Simulation summary

alpha-Al2O3 [R-3c], Hg on Al's site, charge 0, spin 1/2, about C1 symmetry, nucleus: O with 3 Al at 1.80 to 1.92 Å and 1 Hg at 2.09 Å, 2.83 Å from the atom with the most spin by hybrid DFT (HSE06) => ¹⁷O principal hyperfine coupling constant (smallest in magnitude) 4.54 MHz, intermediate-magnitude principal value of the ¹⁷O hyperfine tensor 4.69 MHz, ¹⁷O A-tensor eigenvalue of largest magnitude -16.6 MHz, core-polarization contribution to the ¹⁷O isotropic hyperfine coupling constant 5.51 MHz
monoclinic zirconia [No. 14], substitutional Cr impurity at the Zr site, charge -2, spin 2, about C1 symmetry, nucleus: O with 3 Zr at 2.06 to 2.18 Å, 2.8 Å from the atom with the most spin by hybrid DFT (HSE06) => ¹⁷O principal hyperfine coupling constant (smallest in magnitude) -2.74 MHz, intermediate-magnitude principal value of the ¹⁷O hyperfine tensor -2.87 MHz, ¹⁷O A-tensor eigenvalue of largest magnitude -5.35 MHz, core-polarization contribution to the ¹⁷O isotropic hyperfine coupling constant 0.37 MHz
wurtzite ZnO [P63mc], Ir on Zn's site, charge +2, spin 1/2, about Cs symmetry, nucleus: O with 4 Zn at 1.94 to 1.98 Å, 5.05 Å from the atom with the most spin, mean of 2 alike by hybrid DFT (HSE06) (remark: sensitive to the k-mesh; rough, as it's sensitive to the k-mesh) => ¹⁷O principal hyperfine coupling constant (smallest in magnitude) -1.82 MHz, intermediate-magnitude principal value of the ¹⁷O hyperfine tensor -1.86 MHz, ¹⁷O A-tensor eigenvalue of largest magnitude -4.49 MHz, core-polarization contribution to the ¹⁷O isotropic hyperfine coupling constant 0.66 MHz
MgO [Fm-3m], B on Mg's site next to a vacancy of O, charge +2, spin 1/2, about Cs symmetry, nucleus: O with 6 Mg at 2.08 to 2.13 Å, 3.67 Å from the atom with the most spin by hybrid DFT (HSE06) => ¹⁷O principal hyperfine coupling constant (smallest in magnitude) -12.0 MHz, intermediate-magnitude principal value of the ¹⁷O hyperfine tensor -12.0 MHz, ¹⁷O A-tensor eigenvalue of largest magnitude -19.8 MHz, core-polarization contribution to the ¹⁷O isotropic hyperfine coupling constant 1.79 MHz
quartz (silica) [No. 154], substitutional N impurity at the O site next to the Li interstitial, charge +1, spin 1/2, about C1 symmetry, nucleus: O with 2 Si at 1.59 to 1.62 Å, 2.75 Å from the atom with the most spin by hybrid DFT (HSE06) => ¹⁷O principal hyperfine coupling constant (smallest in magnitude) 4.08 MHz, intermediate-magnitude principal value of the ¹⁷O hyperfine tensor 4.14 MHz, ¹⁷O A-tensor eigenvalue of largest magnitude -11.1 MHz, core-polarization contribution to the ¹⁷O isotropic hyperfine coupling constant 3.98 MHz
monoclinic hafnium oxide [No. 14], substitutional Lu impurity at the Hf site next to a substitutional Si impurity at the Hf site, charge 0, spin 1/2, about C1 symmetry, nucleus: O with 1 Si at 1.74 Å, 1 Hf at 2.24 Å and 1 Lu at 2.85 Å, 2.12 Å from the atom with the most spin by hybrid DFT (HSE06) (remark: a lower, rearranged state exists) => ¹⁷O principal hyperfine coupling constant (smallest in magnitude) 9.88 MHz, intermediate-magnitude principal value of the ¹⁷O hyperfine tensor 10.3 MHz, ¹⁷O A-tensor eigenvalue of largest magnitude -225 MHz, core-polarization contribution to the ¹⁷O isotropic hyperfine coupling constant 66.9 MHz
cassiterite (tin dioxide), substitutional Ga impurity at the Sn site next to a substitutional N impurity at the O site, charge -1, spin 1/2, about C2v symmetry, nucleus: O with 2 Sn at 2.03 to 2.04 Å and 1 Ga at 2.04 Å, 2.85 Å from the atom with the most spin, mean of 4 alike by hybrid DFT (HSE06) => ¹⁷O principal hyperfine coupling constant (smallest in magnitude) 0.36 MHz, intermediate-magnitude principal value of the ¹⁷O hyperfine tensor 0.53 MHz, ¹⁷O A-tensor eigenvalue of largest magnitude -5.00 MHz, core-polarization contribution to the ¹⁷O isotropic hyperfine coupling constant 1.16 MHz
HfZrO4 [Pc], Al on Hf's site next to Sc on Hf's site, polar orthorhombic phase, Hf and Zr in alternate (001) planes, charge -1, spin 1/2, about C1 symmetry, nucleus: O with 1 Sc at 2.04 Å, 1 Zr at 2.11 Å and 1 Hf at 2.16 Å, 2.81 Å from the atom with the most spin by hybrid DFT (HSE06) (remark: this charge is never the stable one) => ¹⁷O principal hyperfine coupling constant (smallest in magnitude) -1.82 MHz, intermediate-magnitude principal value of the ¹⁷O hyperfine tensor -1.96 MHz, ¹⁷O A-tensor eigenvalue of largest magnitude -20.0 MHz, core-polarization contribution to the ¹⁷O isotropic hyperfine coupling constant 4.95 MHz
cubic yttrium oxide, O self-interstitial next to an O self-interstitial, charge +1, spin 1/2, about C1 symmetry, nucleus: O with 1 O at 1.46 Å and 3 Y at 2.22 to 2.37 Å, part of the defect, 3.72 Å from the atom with the most spin by hybrid DFT (HSE06) => ¹⁷O principal hyperfine coupling constant (smallest in magnitude) 0.28 MHz, intermediate-magnitude principal value of the ¹⁷O hyperfine tensor -0.35 MHz, ¹⁷O A-tensor eigenvalue of largest magnitude 0.58 MHz, core-polarization contribution to the ¹⁷O isotropic hyperfine coupling constant 0.05 MHz
rutile titanium dioxide, substitutional Co impurity at the Ti site, charge +1, spin 1, about C1 symmetry, nucleus: O with 3 Ti at 1.93 to 1.98 Å, 2.81 Å from the atom with the most spin by hybrid DFT (HSE06) (remark: this charge is never the stable one) => ¹⁷O principal hyperfine coupling constant (smallest in magnitude) 0.02 MHz, intermediate-magnitude principal value of the ¹⁷O hyperfine tensor -0.33 MHz, ¹⁷O A-tensor eigenvalue of largest magnitude -5.17 MHz, core-polarization contribution to the ¹⁷O isotropic hyperfine coupling constant 1.34 MHz
beta-gallium oxide [No. 12], substitutional S impurity at the O site next to a missing Ga atom, charge 0, spin 1/2, on the Ga site with 4 O at a mean 1.84 Å and the O site with 3 Ga at a mean 1.87 Å, about C1 symmetry, nucleus: O with 1 S at 1.60 Å and 1 Ga at 2.02 Å, 1.6 Å from the atom with the most spin by hybrid DFT (HSE06) (remark: a lower, rearranged state exists) => ¹⁷O principal hyperfine coupling constant (smallest in magnitude) 0.27 MHz, intermediate-magnitude principal value of the ¹⁷O hyperfine tensor -1.41 MHz, ¹⁷O A-tensor eigenvalue of largest magnitude -64.1 MHz, core-polarization contribution to the ¹⁷O isotropic hyperfine coupling constant 16.9 MHz
HfSiO4 [I41/amd], Cu on Hf's site, charge +1, spin 2, about C1 symmetry, nucleus: O with 1 Si at 1.71 Å and 1 Hf at 2.39 Å, 2.45 Å from the atom with the most spin by hybrid DFT (HSE06) (remark: a lower, rearranged state exists) => ¹⁷O principal hyperfine coupling constant (smallest in magnitude) 17.9 MHz, intermediate-magnitude principal value of the ¹⁷O hyperfine tensor 19.2 MHz, ¹⁷O A-tensor eigenvalue of largest magnitude -77.6 MHz, core-polarization contribution to the ¹⁷O isotropic hyperfine coupling constant 27.7 MHz
rutile germanium dioxide, substitutional Cr impurity at the Ge site, charge +1, spin 1/2, about D2h symmetry, nucleus: O with 1 Cr at 1.84 Å and 2 Ge at 1.90 to 1.96 Å, 1.84 Å from the atom with the most spin, mean of 4 alike by hybrid DFT (HSE06) => ¹⁷O principal hyperfine coupling constant (smallest in magnitude) 2.99 MHz, intermediate-magnitude principal value of the ¹⁷O hyperfine tensor -6.18 MHz, ¹⁷O A-tensor eigenvalue of largest magnitude 31.5 MHz, core-polarization contribution to the ¹⁷O isotropic hyperfine coupling constant -10.2 MHz